First-principles data

SiH3 adsorbate on a tetragonal MoSi2(112) slab with Si termination and a pre-existing Si adlayer of 16.9 atoms/nm², 1.24 nm² cell by rev-vdW-DF2 (remark: the surface itself rearranges; the layer rearranges into a lower form than its reference; the layer has a lower arrangement that the search missed) => shortest Si_ads–Si_surf distance 2.35 Å, longest silicon-hydrogen bond length in the adsorbate 1.50 Å
SiHCH3 adsorbate on a Sc/Si-terminated ScSi(010) slab (bulk axes c < a < b) by rev-vdW-DF2 => shortest Si_ads–Si_surf distance 2.38 Å, shortest Si-Sc distance (adsorbate Si, surface Sc) 2.77 Å, shortest H-Sc distance (adsorbate H, surface Sc) 2.05 Å, longest carbon-hydrogen bond length in the adsorbate 1.11 Å, d(C–Si) in the adsorbate 1.95 Å, d(Si–H) in the adsorbate 1.60 Å
SiHCl3 adsorbed on a bare NiSi(010) slab, Pnma convention with the shortest lattice constant along b, coverage 0.89 per nm², intact by r²SCAN+rVV10 (remark: the thin slab distorts; the surface is metastable, as it has a lower form; at best metastable, as a reacted form is lower in r2SCAN+rVV10) => d(Si_ads–Si_surf), shortest 2.38 Å, shortest adsorbate–surface Cl–Ni distance 2.28 Å, maximum change in Si–Cl bond length upon adsorption 0.306 Å, maximum change in Si–H bond length upon adsorption 0.193 Å
SiCl2 adsorbed on Mo(110) precovered with 14.3 Si per nm², 1.12 nm² cell by rev-vdW-DF2 (remark: the surface itself rearranges; the layer rearranges into a higher form than its reference, and a lower one may exist) => shortest Si_ads–Si_surf distance 2.37 Å, d(Cl–Si) in the adsorbate 2.09 Å
SiH3 adsorbed on the Co/Si-terminated CoSi2(110) surface by rev-vdW-DF2 => shortest Si_ads–Si_surf distance 2.34 Å, shortest Si-Co distance (adsorbate Si, surface Co) 2.35 Å, shortest H-Co distance (adsorbate H, surface Co) 1.61 Å, longest silicon-hydrogen bond length in the adsorbate 1.67 Å
surface-bound SiBrI on silicon-terminated NbSi2(10-12) by rev-vdW-DF2 (remark: some starts fell apart, so it may be short-lived) => shortest Si_ads–Si_surf distance 2.41 Å, shortest Si-Nb distance (adsorbate Si, surface Nb) 2.52 Å, shortest I-Nb distance (adsorbate I, surface Nb) 3.01 Å, d(Br–Si) in the adsorbate 2.26 Å, d(Si–I) in the adsorbate 2.66 Å
surface-bound SiHOCH3 on silicon-terminated TaSi2(10-12) by rev-vdW-DF2 (remark: the surface itself rearranges) => shortest Si_ads–Si_surf distance 2.47 Å, shortest Si-Ta distance (adsorbate Si, surface Ta) 2.58 Å, shortest H-Ta distance (adsorbate H, surface Ta) 1.95 Å, d(C–H) in the adsorbate 1.10 Å, d(C–O) in the adsorbate 1.43 Å, d(O–Si) in the adsorbate 1.65 Å
SiH3 adsorbed on Si-terminated NiSi2(111) precovered with 3.3 (EtCp) per nm², 1.54 nm² cell by rev-vdW-DF2 (remark: the layer has a lower arrangement that the search missed; the search may have missed a lower arrangement of the layer) => shortest Si_ads–Si_surf distance 2.36 Å, longest silicon-hydrogen bond length in the adsorbate 1.50 Å
SiFCH3 adsorbed on Si-terminated PtSi(011) (axes b < a < c) by rev-vdW-DF2 => shortest Si_ads–Si_surf distance 2.41 Å, d(C–H) in the adsorbate 1.10 Å, d(C–Si) in the adsorbate 1.87 Å, d(Si–F) in the adsorbate 1.62 Å
SiH3SiH2 on Si-terminated TiSi(210) (b < c < a setting) by rev-vdW-DF2 => shortest Si_ads–Si_surf distance 2.33 Å, shortest Si-Ti distance (adsorbate Si, surface Ti) 2.57 Å, shortest H-Ti distance (adsorbate H, surface Ti) 1.89 Å, longest silicon-hydrogen bond length in the adsorbate 1.62 Å, silicon–silicon bond length in the adsorbate 2.64 Å
SiI2 on (131)-oriented C54 TiSi2 with a mixed Si/Ti terminating layer (crystal axes chosen so that a < b < c) by rev-vdW-DF2 (remark: some starts fell apart, so it may be short-lived) => shortest Si_ads–Si_surf distance 2.39 Å, shortest Si-Ti distance (adsorbate Si, surface Ti) 2.55 Å, shortest I-Ti distance (adsorbate I, surface Ti) 2.83 Å, longest iodine-silicon bond length in the adsorbate 2.65 Å
SiCl2I on tetragonal WSi2(112) with Si termination by rev-vdW-DF2 => shortest Si_ads–Si_surf distance 2.34 Å, longest chlorine-silicon bond length in the adsorbate 2.08 Å, d(Si–I) in the adsorbate 2.48 Å
surface-bound SiI3CH3 on silicon-terminated Mo3Si(110) by rev-vdW-DF2 => shortest Si_ads–Si_surf distance 2.44 Å, shortest I-Mo distance (adsorbate I, surface Mo) 2.90 Å, d(C–H) in the adsorbate 1.10 Å, d(C–Si) in the adsorbate 1.90 Å, longest silicon-iodine bond length in the adsorbate 2.79 Å